ordered Ga0.5Al0.5N in P3m1, No. 156 by MACE-MPA-0 (machine-learned potential) => volume 11.2 Å³ per atom
SnMoSe4 in P-6m2 by LDA (VWN) => density of states within about 0.2 eV of the Fermi level 0.338 states/eV per atom